Computed values

| formula | system | functional | remark | distance of the departing selenium atom from the attacked arsenic atom [angstrom] | separation between the As under attack and the incoming molecule's N [angstrom] | distance d(N–H) between the molecule's N and the H being transferred [angstrom] | interatomic distance between the departing Se and the migrating H [angstrom] |
|---|---|---|---|---|---|---|---|
| non-crystalline As$_{2}$Se$_{3}$ | reaction As-Se + NH3 → As-NH2 + H-Se of one molecule with one As-Se bond, at one 2.43 Å bond picked for a low transition state and for a low product, with the attacked As bonded to 3 Se, and the leaving Se to 2 As at an angle of 91° to the bond, in the product | r2SCAN+rVV10 | a learned potential made the glass | 3.62 | 1.86 | 4.23 | 1.48 |